DFT results

Crystal & Symmetry & Theory & Bulk modulus B$_{0}$ [GPa] \\
\hline
Mn$_{2}$RuSi & #216 & r2SCAN & 150 \\
NbZn$_{3}$Ga$_{3}$ & #166 & r2SCAN & 106 \\
Cs$_{6}$SI$_{4}$ & #167 & r²SCAN+rVV10 & 10 \\
V$_{2}$RuPt & #139 & r2SCAN & 234 \\